According to LDA, GeSi3 in P3m1 has a lowest optical phonon at the zone centre (negative if imaginary) of 66.93 cm⁻¹.
According to revPBE, B1 PbS (+1.2% uniaxial strain parallel to [001]) (remark: doubtful: the differences between the cells may be largely numerical noise or rounding) has a lowest optical phonon at the zone centre (negative if imaginary) of -35.47 cm⁻¹.
According to PET-OMAD-S (machine-learned potential), Zn7SeTe6 in R-3m has a lowest optical phonon at the zone centre (negative if imaginary) of -48.73 cm⁻¹.
According to PBEsol, Zn4Ga2O7 in P63/mmc has a lowest optical phonon at the zone centre (negative if imaginary) of 37.88 cm⁻¹.